{"compound": "amorphous InGaZnO4 of low density (4.75 g/cm³)", "system": "H atom (neighbours Ga at 1.57 Å (which has 3 O), In at 2.28 Å (4 O); nearest O at 2.45 and 2.66 Å) at interstitial H (charge -1; as H on metal; nearest metals Ga at 1.6 Å, In at 2.3 Å, Zn at 2.7 Å, Ga at 3.0 Å and Ga at 3.0 Å)", "method": "r2SCAN", "remark": "such values missed their lab check, which had only other elements; a learned potential made the glass; usually not the lowest form at this charge; includes a lasting rearrangement of the glass", "quadrupole coupling C_Q of ²H [MHz]": 0.069, "field-gradient asymmetry η": 0.17}
{"compound": "In2O3 in the amorphous state", "system": "H atom (of a hydroxyl; nearest O at 1.044 and 1.42 Å; its O has In at 2.14 Å (which has 6 O), In at 2.17 Å (6 O), In at 2.20 Å (5 O)) at interstitial H (charge +1; as a hydroxyl; nearest metals In at 2.5 Å, In at 2.6 Å, In at 2.7 Å, In at 2.7 Å and In at 2.7 Å)", "method": "HSE06 on r2SCAN geometries", "remark": "such values missed their lab check, which had only other elements; a learned potential made the glass", "quadrupole coupling C_Q of ²H [MHz]": 0.107, "field-gradient asymmetry η": 0.13}